{"formula": "MgIrGe", "sg": "P4/nmm", "case": "copper incorporated on the iridium sublattice, 1 out of 8", "xc": "HSE06", "energy of substitution [eV]": 1.64}
{"formula": "Y2Rh3Sn5", "sg": "P21", "case": "aluminum incorporated on the tin sublattice (site 5 of 5), 1 out of 20", "xc": "PBEsol", "energy of substitution [eV]": 0.19}
{"formula": "Sc2Rh4ZnSn", "sg": "R-3m", "case": "Al substituting for Zn, 1 in 4", "xc": "r²SCAN", "energy of substitution [eV]": -0.97}
{"formula": "Ga3Al5As8", "sg": "Pm", "case": "Si substituting for Al (site 2 of 5), 1 in 10", "xc": "r2SCAN+rVV10", "energy of substitution [eV]": 2.14}